Calculated properties

1. 4H-silicon carbide, H in an interstitial position paired with H in an interstitial position, 4H polytype, charge 0, C3v symmetry, local vibrational mode: the highest of 3, mainly a stretch of H-H: HSE06 at r2SCAN's lattice harmonic vibrational frequency 4123 1/cm
2. hydroxylated α-Al₂O₃(0001) (15.3 bridging OH/nm²), band of the O-H stretch of hydrogen-bonded OH bonded to two Al (the higher in wavenumber of 2 such; one mode per cell) at the reacting site after the step O-H* + SiMe3(NMe2) → O-SiMe3* + HNMe2, 1.4 nm² per periodic cell: rev-vdW-DF2 (remark: such values missed their lab check in r2SCAN+rVV10; the product may have lower forms) harmonic frequency 3611 1/cm
3. H–Si(111) (one Si–H bond per surface Si), band of the torsion of CH3 bonded to N (mixed with the torsion of CH3 bonded to C; Hf-N stretch of N bonded to two C and Hf; one mode per cell) at the reacting site after the step Si-H* + Hf(NEtMe)4 → Si-Hf(NEtMe)3* + HNEtMe, 1.2 nm² per periodic cell: DFT-PBEsol (remark: the product may have lower forms) harmonic frequency 287 1/cm
4. amorphous Si₃N₄ with surface NH₂ (4.3 nm⁻²) and NH (4.3 nm⁻²), band of the antisymmetric N-H stretch of NH2 bonded to Si (the higher in wavenumber of 2 such; one mode per cell), 1.2 nm² per periodic cell: r2SCAN+rVV10 (remark: such values missed their lab check in r2SCAN+rVV10; one small patch, and a learned potential made the glass) harmonic frequency 3604 1/cm, anharmonic frequency (Morse estimate) 3446 1/cm, harmonic frequency of the deuterated isotopologue (D replacing H) 2657 1/cm